r²SCAN gives Pd<sub>4</sub>GeSe<sub>8</sub> (space group R-3m) a unit cell dimension a of 7.465 angstrom and a c of 17.91 angstrom.
r²SCAN gives WRu2Zn (space group Fm-3m) a mean density of states in a window of roughly ±0.4 eV centred on E<sub>F</sub> of 0.169 states/eV per atom.
rVV10 predicts that ordered WS<sub>1.4</sub>Se<sub>0.6</sub> (space group Cm) has a ΔE<sub>f</sub> of -0.77 eV/atom.
r2SCANh predicts that a bismuth-on-selenium substitution (next to 1 Se) in LaSe<sub>2</sub> (space group P2<sub>1</sub>/c) (1 in 16) has a theoretical occupied-unoccupied gap of 0.000 eV.